formula & system & functional & remark & thermodynamically stable charge state for all Fermi levels in the gap of amorphous InGaZnO4 [e] \\
\hline
defect complex of an oxygen vacancy and an added hydrogen atom near the a-HfO2/a-InGaZnO4 heterointerface & distance from interface 1 into the amorphous HfO2: 1.9 Å & r²SCAN & one site in one model; shallow levels aren't counted; the passivant doesn't stay bonded at the defect; includes a wider rearrangement of the stack & 3 \\
defect complex of W_Ga and H near the interface of amorphous Al2O3 on amorphous InGaZnO4 & distance from interface 1 into the amorphous InGaZnO4: 2.4 Å & HISS & one site in one model; shallow levels aren't counted & 4 \\
an O vacancy with added H and F near the interface of amorphous SiO2 on amorphous InGaZnO4 & 1.3 Å into the amorphous InGaZnO4 from interface 1 & HSE & one site in one model; shallow levels aren't counted & 2 \\